Computed values

crystal & symmetry & case & experiment & functional & remark & result \\
\hline
FeMnGe & Pmmn & under biaxial strain of +0.8% in the (001) plane & - & LDA & - & magnetic moment per atom 1.48 μ_B/atom \\
chalcopyrite copper gallium disulfide & - & under biaxial strain of -2.4% in the (110) plane & - & LDA & - & E(ε) − E(0) 11.10 meV atom⁻¹; mean in-plane stress (negative in compression) -4.143 GPa \\
ordered MgS$_{0.6}$Se$_{0.4}$ & Cm & - & - & LDA & doubtful & m$_h$* (harmonic average over directions) 0.852 mₑ \\
Ni$_2$Pt$_3$Fe$_2$ & Cm & under biaxial strain of -3% in the (010) plane & - & PBEsol+DMFT & - & maximum long-time d-shell magnetic moment in the paramagnetic phase 2.558 μ_B; max. instantaneous d moment 2.780 μ_B \\
hexagonal zinc(II) sulfide & - & under +2.4% shear between [1$\bar{1}$00] and [11$\bar{2}$0] & unstrained ZnS (2H, P63mc): band gap 3.91 eV (2 K, gap at Gamma) & DD-r²SCANH & - & calculated minimum direct band gap 3.747 eV \\
aluminum & Pm$\bar{3}$n & - & Al (Fm-3m): bulk modulus 75 GPa (adiabatic) & r2SCAN & - & incompressibility 87 GPa \\
ordered Mo$_3$Sn$_{0.5}$Ge$_{0.5}$ & P4/mmm & - & - & rMS-RPBEl & - & density of states N(E) averaged over approximately E$_F$ ± 0.2 eV 0.898 states/eV per atom \\
TaRu3 & Pm-3m & - & - & optB88-vdW & - & elastic tensor component C$_{44}$ 174.1 GPa; Poisson's ratio (Voigt–Reuss–Hill average) 0.303; longitudinal wave velocity of the polycrystalline aggregate 5.835 km/s; polycrystalline shear wave velocity 3.101 km/s; Debye characteristic temperature from elastic data 419.3 K \\